Computed values

Task: estimate the result of a mean-field microkinetic model on r²SCAN+rVV10//rev-vdW-DF2 (worse than guessing on published processes) for thermal ALD of Ir on Ir(111) from IrCp(CO)2, then H2O (doses: 10 Pa for 2 s then 100 Pa for 10 s, with 5 s purges) (remark: this model missed its lab check; the precursor already loosens a ligand as it lands; the model has no sink for the precursor's carbon, so any that stays limits growth; no growth of Ir; that may be false, as this functional puts deposition too far uphill).
Answer: net growth per cycle of iridium at a deposition temperature of 100 °C 0.00 atoms/nm²